Q: What does r2SCAN give for YHfGa6 (space group P4/mmm)?
A: The imaginary part of the interband dielectric function at 3 eV is 16 and the imaginary part of the interband dielectric function at 5 eV is 8.2.

Q: What does r2SCAN+rVV10 give for the 151Eu Mössbauer spectrum of Cs2EuAt4 (space group I4/mmm)?
A: The chemical isomer shift of europium with respect to EuF3 is -12.9 mm/s, the quadrupolar coupling constant at the Eu nucleus is -3.31 mm/s, the main component Vzz of the EFG tensor at Eu is -2.64 ×10²¹ V/m² and the ηQ(Eu) is 0.00.

Task: estimate the r2SCAN result for cubic PbZrO3 (space group Pm-3m).
Answer: non-SOC r2SCAN band gap 2.85 eV

Q: What does r2SCAN give for Y2RhIrSi2 (space group Pmc21)?
A: The nearest-neighbour Rh–Si distance is 2.44 Å, the nearest-neighbour Ir–Si distance is 2.47 Å and the nearest-neighbour Y–Si distance is 2.94 Å.

Q: What does r2SCAN give for CaScGa3 (space group Cmcm)?
A: The closest Ga–Ga contact distance is 2.44 Å, the nearest-neighbour Sc–Ga distance is 2.81 Å and the nearest-neighbour Ca–Ga distance is 3.13 Å.

Q: What does r2SCAN give for Cs4KMg3F12 (space group Im-3m)?
A: The Curie temperature TC is 30 K, the molecular-field ordering temperature is 38 K, the paramagnetic Curie temperature θp is 38 K and the magnon bandwidth is 387 meV.

Q: What does r2SCAN+rVV10 give for NaTlNpS3 (space group P2_1/m)?
A: The energy separation to the next valence band of the same spin is 0.00 eV.

Task: estimate the r2SCAN result for NaLiP2O6 (space group C2/c).
Answer: average electron effective mass 0.55 m_e

Task: estimate the r2SCAN+rVV10 result for K2PdP2S6 (space group Pnma).
Answer: band-gap shift per unit pressure -93.8 meV/GPa, calculated band-gap deformation potential dE_g/d ln V 1.61 eV, calculated V(∂Eg^dir/∂V) 1.61 eV and bulk modulus (K) 17.1 GPa

Task: estimate the r2SCAN result for RhPd4Ag (space group Fddd).
Answer: N_4d(EF) of Rh in states/(eV·Rh atom) 1.20, N_4d(EF) of Pd in states/(eV·Pd atom) 0.61 and N_4d(EF) of Ag in states/(eV·Ag atom) 0.15

Q: What does HSE06 give for gray tin (Sn)?
A: The calculated Eg^SOC is 0.00 eV.
As measured, it has a band gap of 0.0 eV (α (gray tin), zero-gap).

Task: estimate the r2SCAN+rVV10 result for C10H10Br2N2O3 (space group P-1).
Answer: elastic stiffness constant C44 5.8 GPa, elastic stiffness constant C55 8.8 GPa, elastic stiffness constant C66 4.3 GPa, elastic stiffness constant C14 -4.0 GPa, elastic stiffness constant C15 -9.2 GPa and elastic stiffness constant C16 0.0 GPa

Task: estimate the r2SCAN result for HfZrPd4Ga2 (space group P-6m2).
Answer: intensity reflection coefficient at 450 nm 50 %, intensity reflection coefficient at 550 nm 39 %, intensity reflection coefficient at 633 nm 30 % and intensity reflection coefficient at 650 nm 28 %

Task: estimate the r2SCAN result for SrSc2In3 (space group P4/mmm).
Answer: hyperbolic window width 0.01 eV and mean imaginary part of the interband dielectric function from 800 to 2500 nm 36

Task: estimate the r2SCAN result for LaPd7Bi2 (space group I4/mmm).
Answer: (ρλ)_max (worst transport axis) 29.6 ×10⁻¹⁶ Ω m²

Task: estimate the HSE06 result for C22H16Ag4N14O12 (space group P-1).
Answer: calculated energy gap 3.78 eV

Q: What does r2SCAN give for La2Pd9Bi (space group P4/mmm)?
A: The G-modulus is 45.2 GPa, the Young modulus is 121 GPa, the negative ratio of transverse to axial strain is 0.34, the calculated density is 11 g/cm³, the bulk modulus (K) is 125 GPa and the universal elastic anisotropy index is 0.08.

Task: estimate the r2SCAN result for Pd2ZnIn2 (space group P-3m1) (remark: metallic, and in good metals electrons carry most of the heat).
Answer: B/G ratio 2.74, longitudinal wave speed cL 4.27 km s⁻¹, shear sound velocity 2.12 km s⁻¹, mean sound speed 2.37 km s⁻¹, Debye temperature TD 268 K and minimal lattice thermal conductivity (k_min) 0.68 W/m-K

Task: estimate the r2SCAN+SOC result for BiOsSe (space group P21/c).
Answer: r2SCAN+SOC band gap 0.62 eV

Task: estimate the r2SCAN result for ZrAl2Si (space group I-4m2).
Answer: (ρλ)_max (worst transport axis) 45.8 ×10⁻¹⁶ Ω m²

Q: What does r2SCAN+U+rVV10 give for Cs3KMn2Cl8 (space group P-3m1)?
A: The average Bader charge of Cs is 0.89 e, the average Bader charge of K is 0.84 e, the average Bader charge of Mn is 1.40 e and the average Bader charge of Cl is -0.79 e.

Q: What does r2SCAN+U give for MnFe3Sn2(PO4)6 (space group R3)?
A: The energy separation to the next valence band of the same spin is 0.77 eV and the absolute VBM↑–VBM↓ separation is 1.65 eV.

Q: What does r2SCAN+rVV10 give for K8CaSe6 (space group I-42m)?
A: The calculated energy gap is 0.00 eV.

Task: estimate the r2SCAN+rVV10 result for La2Ge2Se (space group R-3m).
Answer: imaginary part of the interband dielectric function at 3 eV 8.3 and imaginary part of the interband dielectric function at 5 eV 11